Simulation summary

When monoclinic ordered Si0.5Ge0.5 in Pm is calculated with GFN1-xTB (tight binding), the total energy per atom referenced to the wurtzite (B4) structure is -26.53 meV/atom.
When AgI in F-43m (started as I-4m2) is calculated with GGA-PBE (remark: doubtful: it includes the strain energy of another functional's geometry), the total energy per atom referenced to the wurtzite (B4) structure is -0.94 meV/atom.
We ran AM05 on layered hexagonal AlN in P6_3/mmc (relaxed from P63/mmc) and found that its total energy per atom referenced to the wurtzite (B4) structure is 88.30 meV/atom.
When hexagonal ZnO (zinc oxide) in P6_3/mmc is calculated with rigid-ion Morse (force field) (remark: doubtful: it includes the strain energy of another functional's geometry), the total energy per atom referenced to the wurtzite (B4) structure is 338.6 meV/atom.
When zincblende GaN in F-43m is calculated with LAK, the total energy per atom referenced to the wurtzite (B4) structure is 7.76 meV/atom.
When B3 MgO is calculated with PET-OMat-S (machine-learned potential), the total energy per atom referenced to the wurtzite (B4) structure is 27.93 meV/atom.
When InN in P-6m2 (started as WC type) is calculated with revPBE (remark: doubtful: it includes the strain energy of another functional's geometry), the total energy per atom referenced to the wurtzite (B4) structure is 598.2 meV/atom.
When CdTe in P3m1 is calculated with PBE+D3(BJ), the total energy per atom referenced to the wurtzite (B4) structure is 308.3 meV/atom.